r²SCAN+rVV10 with HSE06 band edges predicts that a scandium dopant on a germanium site in Ge4SSe3 [P-1] (ordered alloy, Wyckoff position 2i with 1 S and 2 Se neighbors at an average distance of 2.53 Å) (remark: a further charge may be stable; this method missed its lab check) has a highest stable charge of 1 e and a lowest stable charge of 0.00 e.
PBE0-D3(BJ)//ωB97X-D3(BJ) predicts that gaseous SnF4(C2H4) (name: (ethylene)tetrafluorotin) (remark: not checked against measurements) has an adiabatic electron affinity (the anion is in loosely held pieces) of 2.26 eV and an anion vertical detachment energy (the anion is in loosely held pieces) of 3.91 eV.
PBE0-D3(BJ)/SMD//B3LYP-D4 predicts that the aqueous cleavage of the Si-Ge bond of Si(GeH3)(OH)2-GeH3 (a cluster model of SiGe) by HF (2 further explicit waters, etchant at 1 mol/L, associative path) (remark: this method missed its lab check; the change with temperature is unreliable; ωB97M-V's barriers for Ge and SiGe are far above those from measured etch rates) has a log10 of the Eyring rate per bond in s⁻¹ (80 °C, 1 mol/L of etchant) of 1.2.
r2SCAN predicts that a pair made of a silver dopant on a zinc site and an aluminum dopant on a zinc site in zincite (zinc oxide) (charge 0, C1 symmetry, local vibrational mode: the 5th highest of 8, mostly of atoms other than the defect's Al, in a phonon gap) has a share of the mode's kinetic energy (on an O 1.75 Å from the defect's Al) of 0.34, a share of the mode's kinetic energy (on the defect's Al) of 0.10, a share of the mode's kinetic energy (on an O 1.80 Å from the defect's Al) of 0.09, a share of the mode's kinetic energy (on a nearby O) of 0.07, a share of the mode's kinetic energy (on an O 1.79 Å from the defect's Al, the higher in share of 2 such) of 0.07 and a share of the mode's kinetic energy (on an O 1.79 Å from the defect's Al, the lower in share of 2 such) of 0.06.
r2SCAN gives an iridium dopant on a nitrogen site in tantalum nitride [P-62m] (rich limits from the elemental reference phases or the onset of spontaneous vacancy formation, neglecting secondary compound phases) (remark: not checked against measurements; may not be converged with the cell's size) a solution energy (Ta-rich, Ir from bulk Ir) of 5.53 eV and a solution energy (N-rich, Ir from bulk Ir) of 8.23 eV.
r²SCAN-D4//ωB97X-D3(BJ) gives the gas-phase ligand exchange GaH2F + BH3 → GaH3 + BH2F (remark: not checked against measurements) a reaction enthalpy at 298 K of -47.0 kJ/mol.
r²SCAN ΔSCF on r²SCAN+rVV10 geometries predicts that a C atom (bonded to 3 C and Hf; one of 2 alike) of intact adsorbed Hf(MeCp)2Me(OMe) on non-crystalline SiO2 carrying 4.1 fluorine atoms per nm² of surface (coverage 0.69 × 10¹⁴ cm⁻²) (remark: not checked against measurements; one small patch, and a learned potential made the glass; the surface is metastable, as it has a lower form; partly dissociated, with a bond stretched by over 18%) has a core-level C 1s binding-energy shift (relative to C bonded to 3 C and Hf in gaseous Hf(MeCp)2Me(OMe)) of 0.55 eV, an initial-state part of the C 1s shift (relative to C bonded to 3 C and Hf in gaseous Hf(MeCp)2Me(OMe)) of 1.09 eV and a final-state (screening) part of the C 1s shift (relative to C bonded to 3 C and Hf in gaseous Hf(MeCp)2Me(OMe)) of -0.54 eV.
HISS predicts that oxygen vacancy (V_O) in the vicinity of the HfO2/Ge(001) interface (1.2 Å into the amorphous HfO2 from interface 1, the upper (001) face of Ge against HfO2, total charge +1, reaction: H in the O vacancy → the vacancy + H on a nearby anion) (remark: one path at one site in one model; not checked against measurements) has a forward barrier of 0.42 eV.
r²SCAN+rVV10 predicts that Mg-doped polar orthorhombic ZrO2 (Pca2₁) with Mg on 6.25% of cation sites and charge-compensating vacancies on 3.12% of O sites ((001) epitaxial film, biaxial strain of 0%, alloy modelled by one Zr30Mg2O62 SQS, spatially uniform switching via a tetragonal structure) (remark: not checked against measurements; the polar phase is strongly distorted) has an energy of the reversed state relative to the start, with the dopants left in place of 1.9 meV per formula unit and a spontaneous polarization (half the charge switched along c) of 41.3 μC/cm².
LAK on r²SCAN geometries predicts that an O atom (bonded to 3 Ga; to 2 Ga without the defect; 3.90 Å from the defect) at interstitial H (charge -1; as a hydroxyl; nearest metals Ga at 2.2 Å, Ga at 2.3 Å, In at 2.7 Å, Ga at 3.3 Å and Ga at 3.6 Å) in amorphous indium-gallium oxide (1:5 In:Ga) (remark: such values missed their lab check; a learned potential made the glass; the structure isn't a minimum in HSE06; it may ionize in a larger cell; metals trap two of the electrons, and in HSE06 such forms are almost never as stable as charge +1) has a quadrupole coupling C_Q of ¹⁷O of 5.07 MHz.
RPBE+D4 gives Ru substituting for Al at the coincidence interface of Al3Sc(111) with two sheets of graphene (1 solute per 0.87 nm², 3:16 surface-cell coincidence, twist 30°, graphene strain 1.8% and 1.8%) (remark: the same calculation in r2SCAN missed its lab check; an idealized interface, with no sites tried inside the graphene; a lower, rearranged form isn't counted) a Rice-Wang change in the work of separation per solute atom (negative if embrittling) (solute on the Al3Sc fracture surface) of -0.01 eV.
HSE06 on r²SCAN geometries gives interstitial H (charge 0; as a hydroxyl; nearest metals Ga at 2.4 Å, Zn at 2.6 Å, In at 2.7 Å, Ga at 3.2 Å and Zn at 3.2 Å) in low-density a-InGaZnO4 (ρ = 4.75 g/cm³) (remark: not checked against measurements; a learned potential made the glass; it may ionize in a larger cell) a standard deviation of the whole ESR pattern from In, Ga and H hyperfine splittings of 670.6 mT, a standard deviation of the whole ESR pattern from In, Ga and H hyperfine splittings (without the nucleus that adds most) of 31.0 mT and a participation ratio of the spin (as a share of a cell of about 170 atoms) of 0.019.
G0W0@ωB97X-D3(BJ)//ωB97X-D3(BJ) predicts that gaseous SbCl2(NCO) (name: dichloro(isocyanato)antimony) has a binding energy of occupied level 1 (counted from the highest, with levels of like energy grouped) of 11.0 eV.
r²SCAN+rVV10 predicts that a shorted TiN/PbZr0.5Ti0.5O3/TiN ferroelectric capacitor (tetragonal P4mm film, all layers (001)-oriented) (17 cation planes thick, ending in (Zr,Ti)O2, ordered alloy, rock-salt TiN strained to fit the film, abrupt single-domain model) (remark: this method missed its lab check; the electrode is strained by up to 5.5%; carriers spilled into the film in r2SCAN+rVV10, so barriers and fields reflect a pinned band edge, not the interface; includes any change in the interface's bonding) has a change in the electron barrier on polarization switching (pointing away from the electrode minus toward it) of 0.57 eV and an effective screening length of 0.032 Å.
r²SCAN+rVV10 predicts that a shorted Hf0.5Zr0.5O2-based FeCAP (Pca21 phase, (001) orientation) with CoSi2(001) electrodes terminated by silicon (8 cation planes thick, ordered alloy, fluorite-type CoSi2 strained to fit the film, abrupt single-domain model, polarization counted from cubic fluorite, with 1/2 O removed and 1/2 N added for each outermost cation at its top interface, polarized away from the top interface, planes counted from the interface that the polarization points away from) (remark: not checked against measurements; the electrode is strained by up to 5.1%) has a density of states at the Fermi level in cation plane 7 of 0.0056 per eV per cation and a density of states at the Fermi level in cation plane 8 of 0.17 per eV per cation.
DD-PBE0 on HSE06 geometries predicts that a pair made of a carbon dopant on a boron site and a nitrogen vacancy in h-boron nitride [P63/mmc] (at the measured lattice, charge -1, spin 1/2, about C1 symmetry, nucleus: N with 2 B at 1.47 to 1.56 Å and 1 C at 1.60 Å, 1.6 Å from the atom with the most spin) (remark: this charge is never the stable one) has an isotropic ¹⁴N hyperfine coupling a of -2.98 MHz, an axial ¹⁴N hyperfine coupling b (A∥ = a + 2b) of 3.17 MHz, a quadrupole coupling eQVzz/h of ¹⁴N of 3.45 MHz and a net spin on the atom (in its Voronoi cell) of 0.043 electrons.